compound & symmetry & theory & ε∞ & ionic dielectric constant ε_ion & real part of the refractive index & double refraction & sub-gap reflectivity R & electronic polarizability αe [Å³ per formula unit] \\
\hline
Ca2InGaO5 & Cmc21 & r2SCAN & 3.73 & 7.76 & 1.93 & 0.041 & 0.101 & 13.2 \\